Pt3Se8Sn in P-3m1, #164, neutral selenium-site vacancy (VSe) (site 1 of 4), 36 atoms per supercell, pure elements as reference by r2SCAN+D3(BJ)-ATM+SOC (remark: doubtful: it includes the strain energy of another functional's geometry) => formation energy E_f 2.07 eV
(110)-oriented AuCuHfZn surface in F-43m, #216, 8.9 Å thick film by DFT-r2SCAN => average nearest-neighbor distance 2.626 angstrom, film thickness (nucleus to nucleus) 7.663 angstrom, minimum interatomic distance 2.554 angstrom
Fe2NbPd in P4/mmm, #123, neutral niobium antisite on the iron site (NbFe), 32 atoms per supercell, pure elements as reference by MACE-MPA-0 (machine-learned potential) => formation energy E_f 0.54 eV
ZnO in Pm-3n, neutral O interstitial, 24-atom cell, Zn-rich by DFT-PBEsol => formation energy E_f 4.06 eV
GeHf2 in I4/mcm, #140, gold at the germanium position (AuGe), 1/8 substitution by HSE12s => average DOS within approximately ±0.4 eV of the Fermi level 0.472 states/eV per atom
Br2Se2Zr in P-1, #2, neutral selenium-site vacancy (VSe) (site 1 of 2), supercell size: 30 atoms by HSE06+D3(BJ) => computed largest Eg near the Fermi energy 2.054 eV, computed energy gap between occupied and unoccupied states 2.054 eV
BaCaSn, (001)-cut slab, roughly 10 angstroms thick by DFT-PBEsol => electron affinity (EA) 2.14 eV
Co6Hf2Si6Zr in Fmmm, #69, bismuth at the silicon position (BiSi) (site 2 of 2), 1/18 substitution by DFT-HSE06 => average DOS within approximately ±0.4 eV of the Fermi level 0.297 states/eV per atom